First-principles data

When GaN with dual cation substitution by Zn (8.33%) and Sn (8.33%) in the layered-hexagonal (h-BN-type) phase, layers held planar (zero stress, one Ga$_{40}$Zn$_{4}$Sn$_{4}$N$_{48}$ special quasirandom structure (SQS)) is calculated with r²SCAN+rVV10, the mean Ga charge state from Bader partitioning, positive for electron loss is 1.70 e, the mean Zn charge state from Bader partitioning, positive for electron loss is 1.14 e, the mean Sn charge state from Bader partitioning, positive for electron loss is 2.16 e and the mean N charge state from Bader partitioning, positive for electron loss is -1.69 e.
We ran r²SCAN+rVV10 on GaN with dual cation substitution by Li (2.08%) and Ti (4.17%) in the layered-hexagonal (h-BN-type) phase, layers held planar (zero stress, one Ga$_{45}$Ti$_{2}$LiN$_{48}$ special quasirandom structure (SQS)) and found that its mean Ga charge state from Bader partitioning, positive for electron loss is 1.71 e, its mean Ti charge state from Bader partitioning, positive for electron loss is 2.06 e, its mean Li charge state from Bader partitioning, positive for electron loss is 0.88 e and its mean N charge state from Bader partitioning, positive for electron loss is -1.70 e.